Simulation summary

Ni8Co4Fe (space group C2/m), (100) face, 11.7 Å thick / r²SCAN / surface energy γ 2.7 J/m^2
Ni4Rh (space group I4/m), (110) face, 11.9 Å thick / HSE06 (remark: doubtful) / E_vac − EF 4.1 eV
ZnNiCaSr (space group R3m), (11-20) face, 8.3 Å thick / AM05 / surface energy γ 1.0 J/m^2
YPt9Ga2 (space group P4/mmm) / PBEsol / N(E) within ~0.4 eV of EF 0.560 states/eV per atom
WVNb2 (space group P4/mmm), Fe_{V} center, sublattice concentration 1/8 / PBEsol (remark: not the ground state; doubtful) / N(E) within ~0.4 eV of EF 1.093 states/eV per atom
La2Cu3Ga (space group Fmmm), Pd substituting for Cu (site 2 of 2), 16.7% Pd / PBEsol / N(E) within ~0.4 eV of EF 0.782 states/eV per atom
TiSi3O8 (space group P3) / HSE06 / unit-cell edge length a 5.248 Å / c-axis length 8.868 Å
In2Pd4Ca (space group P42/mnm), (100) face, 7.8 Å thick / r²SCAN / E_vac − EF 3.8 eV
Y4Rh3Pd (space group P4/mmm), neutral Rh vacancy (site 1 of 3), 32-atom cell / r²SCAN / N(E) within ~0.4 eV of EF 0.487 states/eV per atom
TiO (space group P-62m), Ni substituting for Ti (6-fold site), 1 in 18 / PBEsol / N(E) within ~0.4 eV of EF 0.256 states/eV per atom / spin polarization around the Fermi energy -14.38 % / total spin moment ms of the cell 0.867 μB / largest local spin magnetic moment μ_spin 0.662 μB
LaAgZn2 (space group Fm-3m), (110) surface, 9.7 Å film / HSE06 / calculated VBM–CBM gap 0.0 eV
Sn5PbSeS5 (space group P1) / PBEsol / atomic volume 24 Å³ per atom
ScTaO4 (space group P2/m), sheet, 2 layers / MACE-MPA-0+D3(BJ) (machine-learned potential) / cleaving energy 0.4 J/m^2
ordered MgAs0.5P3.5 (space group P1) / PET-OMat-S (machine-learned potential) / bulk modulus B0 53 GPa
Ga3InSe3S, free-standing 2D crystal / vdW-DF3-opt1 / electron affinity (EA) 4.4 eV
CoHf6P2 (space group P31m), Nb_{Hf} center (14-fold site), sublattice concentration 1/18 / LDA (remark: doubtful: it includes the strain energy of another functional's geometry) / ΔE_sub 0.2 eV
orthorhombic PbCaO3, (100) face, 8.9 Å thick / r²SCAN / electron affinity (EA) 5.4 eV
hexagonal Gd2O3 (space group P-3m1), Bi_{Gd} center, sublattice concentration 1/12 / PBEsol / total spin moment ms of the cell 77 μB / largest local spin magnetic moment μ_spin 6.846 μB
Pd8MnV2 (space group C2/m), (100) face, 13.2 Å thick / r2SCAN+rVV10 / N(E) within ~0.2 eV of EF 0.704 states/eV per atom / spin polarization around the Fermi energy 43.62 % / largest local spin magnetic moment μ_spin 4.334 μB
Na2CsH3 (space group Immm) / HSE06 / atomic volume 20 Å³ per atom
WNbSe4 (space group Pmma) / r2SCAN+D3(BJ) / bulk modulus B0 51 GPa
Sc3GaO6 (space group R-3), Pb substituting for Sc, 1 in 12 / r2SCAN+rVV10 / total spin moment ms of the cell 1 μB / largest local spin magnetic moment μ_spin 0.195 μB
In2PdZr (space group P4/mmm) / r²SCAN / N(E) within ~0.4 eV of EF 0.423 states/eV per atom
Al2Ga3P4Sb (space group Cm), (010) face, 3.9 Å thick / r²SCAN / surface energy γ 0.7 J/m^2